First-principles data

Crystal, Symmetry, Case, Theory, Remark, Result
gas-phase DEA reaction SnCl2(CO) + e⁻ → SnCl(CO)⁻ + Cl, -, -, PBE0-D3(BJ)//ωB97X-D3(BJ), not checked against measurements, thermochemical threshold energy at 0 K 2.33 eV
titanium disilicide, #70, "silver-for-silicon substitution (AgSi), with a the shortest axis and c the longest", RPBE + defect scattering theory, not checked against measurements, residual resistivity in the dilute limit (averaged over directions) 21.4 μΩ cm per at.%
amorphous Al2O3 with 7.2 OH/nm², -, "reaction O-[C3H9Si]* + MoO2Cl2 → O-MoOCl2(O[C3H9Si])* at a full inhibitor layer of hexamethyldisilazane (bound by SiMe3(NHSiMe3) + H* → SiC3H9* + SiC3H11N; 2.7 per nm²), 1.11 nm² cell, gas at 10 Pa", transition-state theory on optB88-vdW//r2SCAN+rVV10, "not checked against measurements; one patch of a glass that a learned potential made; the product can fall back, so it assumes a further step that takes 1 s; the slab has a lower form; with estimated vibrations", "log10 of the net rate per site in s⁻¹, ignoring competing reactions (250 °C) -9.4; log10 of the net rate per site in s⁻¹, ignoring competing reactions (400 °C) -10.2; log10 of the net rate per site in s⁻¹, ignoring competing reactions (550 °C) -10.7"
the Σ9 (111)/(-1-15)[1-10] asymmetric tilt grain boundary in L12 Al3Sc, -, -, DFT-r2SCAN, not checked against measurements, work of separation 2.02 J/m²
gaseous HfF2(NMe2)2, -, name: bis(dimethylamido)difluorohafnium, PBE0-D3(BJ)//ωB97X-D3(BJ), not checked against measurements; the ion is at best metastable; a dipole-bound anion wouldn't show in this basis, adiabatic electron affinity -0.18 eV
Co(0001) with an adatom, -, "added Co atom (originally bonded to 3 Co) carrying 2 tfac (tfac = trifluoroacetylacetonate), 1.31 nm² cell", r2SCAN+rVV10, crowded by its periodic images, Bader charge of the Co atom 1.01 e; total Bader charge of the ligands -3.06 e; outward displacement of the Co atom 0.20 Å; length of the Co atom's shortest bond to the surface 2.35 Å; number of the Co atom's remaining bonds to the surface 4
dissociative attachment process e + W(O)H → H⁻ + WO in the gas phase, -, -, B2GP-PLYP-D3(BJ)//ωB97X-D3(BJ), not checked against measurements; a ground state's spin is unsure, thermochemical threshold energy at 0 K 2.08 eV
gallium(III) arsenide, #216, "under a constant hydrostatic pressure of 8 GPa, in shear on (111) along [11-2], other stresses relaxed, stress and strain counted from the hydrostatic state", DFT-r2SCAN, -, strain normal to the plane (at 21% shear strain) -0.1 %; strain normal to the plane (at 24.5% shear strain) -0.3 %; strain normal to the plane (at 28% shear strain) -0.6 %; strain normal to the plane (at 31.5% shear strain) -1.0 %; strain normal to the plane (at 35% shear strain) -1.4 %
B2H6 adsorbed on bare NiAl(110), -, "coverage 1.08 per nm², reacted: split into B2H5 (on Al and Ni) and H (on Ni), 2 B-H bonds opened", vdW-DF2, the same calculation in r2SCAN+rVV10 missed its lab check; other products may be lower, reactive adsorption energy from the gas (negative if exothermic) 0.12 eV
surface reaction MoO2Cl2(ads) + B(ads) → MoO2Cl(ads) + BCl(ads) on Mo(111), -, -, optB88-vdW//rev-vdW-DF2, "the same calculation in rev-vdW-DF2 missed its lab check; the barrier may be too low, as DFT didn't follow the whole path", activation barrier from the separately adsorbed reactants 0.84 eV
anatase TiO2 with 2 B for Ti and 1 O vacancy in 8 formula units, -, "lowest arrangement found, stress-free", DFT-PBEsol, the same calculation in r2SCAN+rVV10 missed its lab check; the rutile cell is probably only metastable; the anatase cell is probably only metastable; these methods wrongly put other TiO2 phases below rutile, energy relative to the rutile phase -76.8 meV per formula unit
β-Ga2O3, C2/m, "interstitial C, charge 0, at a 3-fold site of O, C1 symmetry, local vibrational mode: the 2nd highest of 2, an asymmetric Ga-C-Ga stretch", RPBE at r2SCAN's lattice, "its lab check passed, but had no case like this", harmonic wavenumber 866 cm-1